formula & system & functional & remark & log10 of the forward rate constant in s⁻¹ (200 °C) & log10 of the forward rate constant in s⁻¹ (300 °C) & log10 of the forward rate constant in s⁻¹ (400 °C) & log10 of the backward rate constant in s⁻¹ (300 °C, per site at unit coverages) \\
\hline
surface reaction cyclo[CH(O)CH₂CH₂CHCHCH₂CH₂CH](ads) → cod(ads) + O(ads) on Rh(100) & cod: 1,5-cyclooctadiene & harmonic transition-state theory on rev-vdW-DF2 & this method missed its lab check on barriers & 4.8 & 6.4 & 7.5 & 1.7 \\